We ran HSE06 ΔSCF on r²SCAN+rVV10 geometries on a surface Hf atom (bonded to 6 O, and to F of the adsorbate; 1.2 Å below the adsorbate-free surface's top heavy atom) beside intact adsorbed BF3 on hydroxylated monoclinic HfO<sub>2</sub> (001) facet with 7.6 μ-OH groups per nm² (coverage 0.95 per nm²) (remark: its lab check passed, but had no case like this; less sure for a transition metal in a compound) and found that its ΔE<sub>B</sub>(Hf 4f7/2) relative to the substrate line is 0.49 eV.